Simulation summary

| crystal | system | method | remark | phonon thermal conductivity at 300 K with the defect's mass mismatch but unchanged force constants [W/(m·K)] | κ_L (300 K, defect IFC perturbation only) [W/(m·K)] |
|---|---|---|---|---|---|
| beta-trisilicon tetranitride | Pb-for-Si substitution, isotropic average, with 1e20 neutral defects per cm³ | HSE06 (partly with r2SCAN force constants) + T-matrix and Boltzmann transport | the same calculation in r2SCAN missed its lab check; this method makes the pure crystal's conductivity far too high | 65.1 | 101 |